Compound, Symmetry, System, expt., Functional, Enthalpy of formation [eV atom⁻¹]
Ti6TaPd9, Pmma, -, -, r²SCAN, -0.55
BeHPSr, P3m1, -, -, HSE06, -0.82
O9V4, C2/c, -, -, r²SCAN+U, -2.37
C3HfTi5, C2/m, -, -, r²SCAN, -0.70
BaZn2(AsO4)2, C2/c, -, -, r²SCAN, -1.87
Ac3AsSe3, R3c, -, -, r²SCAN, -2.23
B4Hf3Pb2, P-6m2, -, -, PBEsol, -0.69
Sc8Ti7N14, C2/m, -, -, r²SCAN, -2.03
InSr4, P2_1/c, -, -, r²SCAN, -0.25
Au2Co2Ti3, I4/mmm, -, -, r²SCAN, -0.38
KAlTe2, I-42d, -, -, r²SCAN, -0.93
AcBa15LaO48Sn15, P1, spin polarisation off, -, B3LYP, -2.35
PtY, P6_3/mmc, -, "PtY (phase not stated): formation enthalpy -208 kJ/mol (298 K, high temperature calorimetry)", PBEsol, -1.16
Zn6Al10B, P-3m1, -, -, r²SCAN, 0.02
Cr4Mn4Mo4Si23, C2, -, -, r²SCAN, -0.26
AgAuTe4, P2/c, -, -, r²SCAN+rVV10, -0.08
AlRh2S4, C2/m, -, -, r²SCAN+rVV10, -0.72
H3La3N4, P2/m, -, -, r²SCAN, -1.07
AgCaInTl, P2_1/m, -, -, r²SCAN, -0.31
Nb2O5, P2_1/c, -, Nb2O5 (phase not stated): formation enthalpy -454 kcal/mol (298 K), r²SCAN, -2.86
LuO6V2, C2/m, -, -, HSE06, -2.84
Gd3NTe3, Pnma, -, -, r²SCAN+rVV10, -1.72
Rb2TeSe, Pmmn, -, -, r²SCAN+rVV10, -1.02
Ba3MgO8Si2, P-3m1, -, -, PBE0, -3.07
As4Be2GeSn, P222_1, -, -, r²SCAN+rVV10, -0.24
Lu4O12Sn3, P-1, -, -, r²SCAN, -2.92
SrZn12, P6/mmm, -, -, r²SCAN, -0.13
AlAu2Ir2Ti2, I4/mmm, -, -, r²SCAN, -0.70
HgNb7S16, P2/c, -, -, r²SCAN+rVV10, -1.01
CaMg3S4, R-3m, -, -, r²SCAN, -1.85
Co15Ga16U, Fm-3m, -, -, r²SCAN, -0.10
KPS2Y2, P-3m1, -, -, r²SCANh, -2.11